DFT results

Calculations on a two-dimensional (2D) nanosheet of Cs2O (cesium oxide) with WC yield a calculated energy gap of 0.86 eV.
With r2SCAN, we obtain for orthorhombic CaPdCu intermetallic (Imma, orthorhombic) a calculated energy gap of 0.00 eV.